Simulation summary

When the gas-phase protolysis Mo(NH2)2Cl3 + NH3 → Mo(NH2)3Cl2 + HCl is calculated with CCSD(T)//ωB97X-D3(BJ) (remark: the same calculation in ωB97M-V missed its lab check on transition metals' reaction enthalpies), the reaction enthalpy at 298 K is 24.8 kJ/mol. We ran ωB97M-V//ωB97X-D3(BJ) on the gas-phase reaction TiH₂F₂ + H₂ → TiH₃F + HF (remark: this method missed its lab check on transition metals' reaction enthalpies) and found that its reaction enthalpy at 298 K is 218.8 kJ/mol, its Gibbs energy of reaction at 100 °C and 1 bar is 212.2 kJ/mol, its Gibbs energy of reaction at 200 °C and 1 bar is 210.6 kJ/mol, its Gibbs energy of reaction at 300 °C and 1 bar is 209.1 kJ/mol and its Gibbs energy of reaction at 400 °C and 1 bar is 207.7 kJ/mol. We ran ωB97M-V//ωB97X-D3(BJ) on the gas-phase reaction Ru(tmm)(CO)2 + C6H5OH → RuH(OC6H5)(tmm)(CO)2 (second reactant: a molecular model of a phenolic hydroxyl; surface modeled: an oxidised carbon mask, or a resist; tmm: trimethylenemethane) (remark: not checked against measurements; a species has a lower, rearranged form; a species is a high-lying triplet, not what would really form) and found that its reaction enthalpy at 298 K is 140.8 kJ/mol, its Gibbs energy of reaction at 100 °C and 1 bar is 198.2 kJ/mol, its Gibbs energy of reaction at 200 °C and 1 bar is 214.5 kJ/mol, its Gibbs energy of reaction at 300 °C and 1 bar is 230.6 kJ/mol and its Gibbs energy of reaction at 400 °C and 1 bar is 246.6 kJ/mol. We ran ωB97M-V//ωB97X-D3(BJ) on the gas-phase abstraction Ru(PhEt)(chd) + F → Ru(cyclo[C(CH2CH2)CHCHCHCHCH])(chd) + HF (PhEt: ethylbenzene, chd: 1,3-cyclohexadiene) (remark: this method missed its lab check on transition metals' reaction enthalpies) and found that its reaction enthalpy at 298 K is -138.3 kJ/mol, its Gibbs energy of reaction at 100 °C and 1 bar is -146.1 kJ/mol, its Gibbs energy of reaction at 200 °C and 1 bar is -148.7 kJ/mol, its Gibbs energy of reaction at 300 °C and 1 bar is -151.6 kJ/mol and its Gibbs energy of reaction at 400 °C and 1 bar is -154.5 kJ/mol. When the gas-phase reaction MoO2(acac)2 + C6H5OH → MoO2(OC6H5)(acac) + Hacac (second reactant: a molecular model of a phenolic hydroxyl; surface modeled: an oxidised carbon mask, or a resist; Hacac: acetylacetone (enol), acac: acetylacetonate) is calculated with PBE0-D3(BJ)//ωB97X-D3(BJ) (remark: not checked against measurements), the reaction enthalpy at 298 K is 12.9 kJ/mol. When the homogeneous gas reaction in which TiH₂Cl₂ and SiH₄ swap ligands to yield TiH₃Cl and SiH₃Cl is calculated with PW6B95-D3(BJ)//ωB97X-D3(BJ) (remark: not checked against measurements), the reaction enthalpy at 298 K is 123.4 kJ/mol. We ran r²SCAN-D4//ωB97X-D3(BJ) on the gas-phase protolysis Cu(hfac)(cod) + CH3OH → Cu(CH3O)(cod) + Hhfac (Hhfac: hexafluoroacetylacetone (enol), cod: 1,5-cyclooctadiene, hfac: hexafluoroacetylacetonate) (remark: the same calculation in ωB97M-V missed its lab check on transition metals' reaction enthalpies) and found that its reaction enthalpy at 298 K is 146.7 kJ/mol. When the gas-phase ligand exchange ZrH2Cl2 + BH3 → ZrH3Cl + BH2Cl is calculated with PW6B95-D3(BJ)//ωB97X-D3(BJ) (remark: not checked against measurements), the reaction enthalpy at 298 K is 118.8 kJ/mol. We ran r²SCAN-D4//ωB97X-D3(BJ) on the gas-phase addition WOF4 + SiCl(CH3)3 → W(Si(CH3)3(O))ClF4 (remark: not checked against measurements) and found that its reaction enthalpy at 298 K is -58.0 kJ/mol. When the oxidative addition reaction RuH₂(PF₃)₃ + Si₂H₆ → RuH₂(SiH₃)₂(PF₃)₃ in the gas phase is calculated with PW6B95-D3(BJ)//ωB97X-D3(BJ) (remark: the same calculation in ωB97M-V missed its lab check on transition metals' reaction enthalpies; an atom bridges the metal and another atom in the product; the path may end in a higher isomer of the product), the reaction enthalpy at 298 K is -142.8 kJ/mol. When the homogeneous gas reaction in which HfF₄ and SiCl(CH₃)₃ swap ligands to yield HfClF₃ and SiF(CH₃)₃ is calculated with PW6B95-D3(BJ)//ωB97X-D3(BJ) (remark: not checked against measurements), the reaction enthalpy at 298 K is -19.2 kJ/mol. We ran PBE0-D3(BJ)//ωB97X-D3(BJ) on the gas-phase ligand exchange Rh(EtCp)(CO)2 + Al(CH3)3 → Rh(CH3)(CO)2 + Al(EtCp)(CH3)2 (remark: not checked against measurements) and found that its reaction enthalpy at 298 K is 149.2 kJ/mol. We ran CCSD(T)//ωB97X-D3(BJ) on the gas-phase ligand exchange TiBr4 + GeH4 → TiHBr3 + GeH3Br (remark: not checked against measurements) and found that its reaction enthalpy at 298 K is 108.4 kJ/mol. When BBr₃ + GeH₂ → BBr₂GeH₂Br (insertion, gas phase) is calculated with CCSD(T)//ωB97X-D3(BJ), the reaction enthalpy at 298 K is -173.4 kJ/mol. We ran PW6B95-D3(BJ)//ωB97X-D3(BJ) on the gas-phase exchange reaction of (TMEDA)CoCl₂ with AlH(CH₃)₂ yielding (TMEDA)CoHCl and Al(CH₃)₂Cl (tmeda: tetramethylethylenediamine) (remark: not checked against measurements) and found that its reaction enthalpy at 298 K is 12.3 kJ/mol. We ran ωB97M-V//ωB97X-D3(BJ) on the gas-phase protolysis Pt(CH3)2(cod) + (CH3)2NNH2 → Pt(CH3N(CH3)NH)(CH3)(cod) + CH4 (cod: 1,5-cyclooctadiene) (remark: this method missed its lab check on transition metals' reaction enthalpies) and found that its reaction enthalpy at 298 K is -38.9 kJ/mol, its Gibbs energy of reaction at 100 °C and 1 bar is -21.6 kJ/mol, its Gibbs energy of reaction at 200 °C and 1 bar is -16.2 kJ/mol, its Gibbs energy of reaction at 300 °C and 1 bar is -10.7 kJ/mol and its Gibbs energy of reaction at 400 °C and 1 bar is -5.0 kJ/mol.